compound, system, method, remark, IR intensity per cell from the dynamic dipole normal to the surface [km/mol]
(2×1)-reconstructed Si(100) surface with each dimer atom capped by a single H, "band of the rock of CH3 bonded to C (mixed with the rock of CH2 bonded to C and N; the highest in wavenumber of 4 such; one mode per cell) at the reacting site after the step Si-H* + Hf(NEtMe)4 → Si-Hf(NEtMe)3* + HNEtMe, A_cell = 1.2 nm²", r2SCAN+rVV10, "not checked against measurements; this method's intensities are noisy on Si and Ge, and weak ones by twofold or more; the product may have lower forms", 1.9